Calculated properties

Formula, System, Functional, Remark, Result
CoCl(H2O)5⁺ (aq), "octahedral structure, 2S + 1 = 4", ωB97M-V/SMD//B3LYP-D4 with no outer waters, -, "ε_HOMO -9.648 eV; LUMO energy level (E_LUMO, potentially a diffuse state) 0.433 eV; implicit-solvent free energy of solvation -370.1 kJ mol⁻¹; dipole moment (origin at the center of mass) 12.44 D"
aqueous [MoO3(C2H4NO2)]⁻, "distorted trigonal bipyramidal, singlet, ligand bound by 1 O on N and 1 carbonyl O, protonated at amide N; ligand, in any protonation state: acetohydroxamate", ωB97M-V/SMD//B3LYP-D4 with no outer waters, -, "ε_HOMO -9.217 eV; LUMO energy level (E_LUMO, potentially a diffuse state) 0.858 eV; implicit-solvent free energy of solvation -340.7 kJ mol⁻¹; dipole moment (origin at the center of mass) 15.19 D"
aqueous [Zn(C2O4)2(H2O)]²⁻, "trigonal bipyramidal, singlet, ligand bound by 4 carboxyl O; ligand, in any protonation state: oxalate", ωB97M-V/SMD//B3LYP-D4 with no outer waters, -, "ε_HOMO -9.529 eV; LUMO energy level (E_LUMO, potentially a diffuse state) 0.765 eV; implicit-solvent free energy of solvation -800.4 kJ mol⁻¹; dipole moment (origin at the center of mass) 11.75 D"
[Zr(OH)(H2O)6]3+ cation in aqueous media, "pentagonal bipyramid, spin multiplicity 1", ωB97M-V/SMD//B3LYP-D4 with no outer waters, -, "ε_HOMO -12.417 eV; LUMO energy level (E_LUMO, potentially a diffuse state) 0.234 eV; implicit-solvent free energy of solvation -1912.9 kJ mol⁻¹; dipole moment (origin at the center of mass) 9.84 D"
[MoO3(C2H4O2)]2- (solvent: water), "distorted trigonal bipyramidal, singlet, ligand bound by 2 alcohol O; ligand, in any protonation state: ethylene glycol", ωB97M-V/SMD//B3LYP-D4 with no outer waters, -, "ε_HOMO -8.988 eV; LUMO energy level (E_LUMO, potentially a diffuse state) 1.121 eV; implicit-solvent free energy of solvation -902.5 kJ mol⁻¹; dipole moment (origin at the center of mass) 7.56 D"
aqueous [HfCl(OH)3(H2O)2] complex, distorted octahedral singlet complex, ωB97M-V/SMD//B3LYP-D4 with no outer waters, -, "ε_HOMO -10.347 eV; LUMO energy level (E_LUMO, potentially a diffuse state) 0.560 eV; implicit-solvent free energy of solvation -182.9 kJ mol⁻¹; dipole moment μ 14.76 D"
aqueous [In(C2O4)3]³⁻, "distorted octahedral, singlet, ligand bound by 6 carboxyl O; ligand, in any protonation state: oxalate", ωB97M-V/SMD//B3LYP-D4 with no outer waters, -, "ε_HOMO -9.822 eV; LUMO energy level (E_LUMO, potentially a diffuse state) 0.699 eV; implicit-solvent free energy of solvation -1371.1 kJ mol⁻¹; dipole moment (origin at the center of mass) 0.14 D"
aqueous species Mo(OH)5(H2O)⁻, "distorted octahedral, triplet", ωB97M-V/SMD//B3LYP-D4 with no outer waters, -, "ε_HOMO -7.545 eV; LUMO energy level (E_LUMO, potentially a diffuse state) 0.744 eV; implicit-solvent free energy of solvation -351.6 kJ mol⁻¹; dipole moment (origin at the center of mass) 8.46 D"
aqueous species SiF5(H2O)⁻, "octahedral, S = 0", ωB97M-V/SMD//B3LYP-D4 with no outer waters, -, "ε_HOMO -11.867 eV; LUMO energy level (E_LUMO, potentially a diffuse state) 0.848 eV; implicit-solvent free energy of solvation -295.7 kJ mol⁻¹; dipole moment (origin at the center of mass) 7.63 D"
[CoCl3(OH)]2- (solvent: water), "tetrahedral, quartet", ωB97M-V/SMD//B3LYP-D4 with no outer waters, -, "ε_HOMO -8.853 eV; LUMO energy level (E_LUMO, potentially a diffuse state) 0.923 eV; implicit-solvent free energy of solvation -758.3 kJ mol⁻¹; dipole moment (origin at the center of mass) 2.06 D"
IrCl(OH)(H2O)4⁺ (aq), "octahedral, S = 0", ωB97M-V/SMD//B3LYP-D4 with no outer waters, -, "ε_HOMO -9.116 eV; LUMO energy level (E_LUMO, potentially a diffuse state) 0.477 eV; implicit-solvent free energy of solvation -371.5 kJ mol⁻¹; dipole moment (origin at the center of mass) 10.36 D"
aqueous species In(C3H2O4)2(H2O)2⁻, "octahedral, singlet, ligand bound by 4 carboxyl O; ligand, in any protonation state: malonate", ωB97M-V/SMD//B3LYP-D4 with no outer waters, a structure keeps a stray imaginary mode, "ε_HOMO -9.954 eV; LUMO energy level (E_LUMO, potentially a diffuse state) 0.391 eV; implicit-solvent free energy of solvation -405.0 kJ mol⁻¹; dipole moment (origin at the center of mass) 16.89 D"
aqueous [Hf(C6H5O2)(OH)(H2O)5]²⁺, "dodecahedral, singlet, ligand bound by 1 phenolic O and 1 phenolic OH, protonated at coordinated phenolic O; ligand, in any protonation state: catecholate", ωB97M-V/SMD//B3LYP-D4 with no outer waters, -, "ε_HOMO -8.353 eV; LUMO energy level (E_LUMO, potentially a diffuse state) 0.391 eV; implicit-solvent free energy of solvation -923.0 kJ mol⁻¹; dipole moment (origin at the center of mass) 16.61 D"
aqueous-phase C2H4N3⁺, "singlet, protonated at ring N ×2; ligand, in any protonation state: 1,2,4-triazole", ωB97M-V/SMD//B3LYP-D4 with no outer waters, -, "ε_HOMO -11.371 eV; LUMO energy level (E_LUMO, potentially a diffuse state) 1.143 eV; implicit-solvent free energy of solvation -293.7 kJ mol⁻¹; dipole moment (origin at the center of mass) 5.11 D"
aqueous [Al(HO2)3(H2O)3] complex, "octahedral, singlet, ligand bound by 3 O, protonated at O ×3; ligand, in any protonation state: peroxide", ωB97M-V/SMD//B3LYP-D4 with no outer waters, -, "ε_HOMO -9.367 eV; LUMO energy level (E_LUMO, potentially a diffuse state) 0.615 eV; implicit-solvent free energy of solvation -215.0 kJ mol⁻¹; dipole moment μ 15.46 D"
CHN4 monoanion in an aqueous medium, "singlet; ligand, in any protonation state: tetrazolate", ωB97M-V/SMD//B3LYP-D4 with no outer waters, -, "ε_HOMO -9.619 eV; LUMO energy level (E_LUMO, potentially a diffuse state) 1.725 eV; implicit-solvent free energy of solvation -262.4 kJ mol⁻¹; dipole moment (origin at the center of mass) 3.41 D"
aqueous [Mg(C2O4)(H2O)4] complex, "octahedral, singlet, ligand bound by 2 carboxyl O; ligand, in any protonation state: oxalate", ωB97M-V/SMD//B3LYP-D4 with no outer waters, -, "ε_HOMO -9.579 eV; LUMO energy level (E_LUMO, potentially a diffuse state) 0.501 eV; implicit-solvent free energy of solvation -379.3 kJ mol⁻¹; dipole moment μ 29.95 D"
[Bi(NH3)2(H2O)6]3+ cation in aqueous media, "dodecahedral, S = 0", ωB97M-V/SMD//B3LYP-D4 with no outer waters, -, "ε_HOMO -10.660 eV; LUMO energy level (E_LUMO, potentially a diffuse state) 0.398 eV; implicit-solvent free energy of solvation -1781.7 kJ mol⁻¹; dipole moment (origin at the center of mass) 6.00 D"
aqueous species WO(O2)2(OH)(H2O)⁻, "distorted pentagonal bipyramidal, singlet, ligand bound by 4 O; ligand, in any protonation state: peroxide", ωB97M-V/SMD//B3LYP-D4 with no outer waters, -, "ε_HOMO -9.540 eV; LUMO energy level (E_LUMO, potentially a diffuse state) 0.893 eV; implicit-solvent free energy of solvation -300.2 kJ mol⁻¹; dipole moment (origin at the center of mass) 7.00 D"
aqueous [Ge(C6H4O2)(OH)2(H2O)] complex, "trigonal bipyramidal, singlet, ligand bound by 2 phenolic O; ligand, in any protonation state: catecholate", ωB97M-V/SMD//B3LYP-D4 with no outer waters, -, "ε_HOMO -8.128 eV; LUMO energy level (E_LUMO, potentially a diffuse state) 0.536 eV; implicit-solvent free energy of solvation -91.2 kJ mol⁻¹; dipole moment μ 3.93 D"
aqueous [Ta(HPO4)(OH)3(H2O)2] complex, "distorted octahedral, singlet, ligand bound by 1 phosphoryl O, protonated at phosphoryl O; ligand, in any protonation state: phosphate", ωB97M-V/SMD//B3LYP-D4 with no outer waters, -, "ε_HOMO -10.511 eV; LUMO energy level (E_LUMO, potentially a diffuse state) 0.632 eV; implicit-solvent free energy of solvation -236.1 kJ mol⁻¹; dipole moment μ 17.95 D"
aqueous [Cu(C2H4N4)(OH)] complex, "linear, singlet, ligand bound by 1 ring N, protonated at ring N; ligand, in any protonation state: 3-amino-1,2,4-triazole", ωB97M-V/SMD//B3LYP-D4 with no outer waters, -, "ε_HOMO -8.919 eV; LUMO energy level (E_LUMO, potentially a diffuse state) 0.830 eV; implicit-solvent free energy of solvation -121.5 kJ mol⁻¹; dipole moment μ 11.74 D"
In(C2O4)(H2O)4⁺ (aq), "octahedral, singlet, ligand bound by 2 carboxyl O; ligand, in any protonation state: oxalate", ωB97M-V/SMD//B3LYP-D4 with no outer waters, -, "ε_HOMO -10.132 eV; LUMO energy level (E_LUMO, potentially a diffuse state) 0.003 eV; implicit-solvent free energy of solvation -648.2 kJ mol⁻¹; dipole moment (origin at the center of mass) 32.11 D"
Zn(C6H4N3)(H2O)5⁺ (aq), "octahedral, singlet, ligand bound by 1 ring N; ligand, in any protonation state: benzotriazole", ωB97M-V/SMD//B3LYP-D4 with no outer waters, -, "ε_HOMO -8.567 eV; LUMO energy level (E_LUMO, potentially a diffuse state) 0.451 eV; implicit-solvent free energy of solvation -316.9 kJ mol⁻¹; dipole moment (origin at the center of mass) 13.32 D"
[TaOCl(OH)4]2- (solvent: water), distorted octahedral singlet complex, ωB97M-V/SMD//B3LYP-D4 with no outer waters, -, "ε_HOMO -9.537 eV; LUMO energy level (E_LUMO, potentially a diffuse state) 0.876 eV; implicit-solvent free energy of solvation -845.2 kJ mol⁻¹; dipole moment (origin at the center of mass) 4.23 D"
C4H5NO4 dianion in water, "singlet; ligand, in any protonation state: L-aspartate", ωB97M-V/SMD//B3LYP-D4 with no outer waters, -, "ε_HOMO -8.941 eV; LUMO energy level (E_LUMO, potentially a diffuse state) 1.129 eV; implicit-solvent free energy of solvation -837.8 kJ mol⁻¹; dipole moment (origin at the center of mass) 2.37 D"
dication [Ga(C6H5N3)(OH)(H2O)4]²⁺ in water, "octahedral, singlet, ligand bound by 1 ring N, protonated at ring N; ligand, in any protonation state: benzotriazole", ωB97M-V/SMD//B3LYP-D4 with no outer waters, -, "ε_HOMO -9.454 eV; LUMO energy level (E_LUMO, potentially a diffuse state) 0.009 eV; implicit-solvent free energy of solvation -865.9 kJ mol⁻¹; dipole moment (origin at the center of mass) 15.57 D"
Ga(C2H2O2S)(H2O)4⁺ (aq), "octahedral, singlet, ligand bound by 1 carboxyl O and 1 thiol S; ligand, in any protonation state: thioglycolate", ωB97M-V/SMD//B3LYP-D4 with no outer waters, -, "ε_HOMO -8.810 eV; LUMO energy level (E_LUMO, potentially a diffuse state) 0.290 eV; implicit-solvent free energy of solvation -501.0 kJ mol⁻¹; dipole moment (origin at the center of mass) 23.79 D"
dication [Sn(C2H8N2)(H2O)2]²⁺ in water, "distorted seesaw, singlet, ligand bound by 2 amine N; ligand, in any protonation state: ethylenediamine", ωB97M-V/SMD//B3LYP-D4 with no outer waters, -, "ε_HOMO -9.846 eV; LUMO energy level (E_LUMO, potentially a diffuse state) 0.435 eV; implicit-solvent free energy of solvation -870.3 kJ mol⁻¹; dipole moment (origin at the center of mass) 3.88 D"
Pd(C3H4N2)(OH)(H2O)2⁺ (aq), "square planar, singlet, ligand bound by 1 ring N, protonated at ring N; ligand, in any protonation state: imidazole", ωB97M-V/SMD//B3LYP-D4 with no outer waters, -, "ε_HOMO -9.464 eV; LUMO energy level (E_LUMO, potentially a diffuse state) 0.210 eV; implicit-solvent free energy of solvation -302.0 kJ mol⁻¹; dipole moment (origin at the center of mass) 8.72 D"
aqueous species WO2(C6H6O7)(OH)⁻, "distorted octahedral, singlet, ligand bound by 1 alcohol O and 2 carboxyl O, protonated at carboxyl O ×2; ligand, in any protonation state: citrate", ωB97M-V/SMD//B3LYP-D4 with no outer waters, -, "ε_HOMO -10.041 eV; LUMO energy level (E_LUMO, potentially a diffuse state) 0.829 eV; implicit-solvent free energy of solvation -310.5 kJ mol⁻¹; dipole moment (origin at the center of mass) 14.50 D"
NiF2(H2O)4⁺ (aq), "octahedral, spin multiplicity 2", ωB97M-V/SMD//B3LYP-D4 with no outer waters, -, "ε_HOMO -11.720 eV; LUMO energy level (E_LUMO, potentially a diffuse state) -2.861 eV; implicit-solvent free energy of solvation -343.0 kJ mol⁻¹; dipole moment (origin at the center of mass) 4.23 D"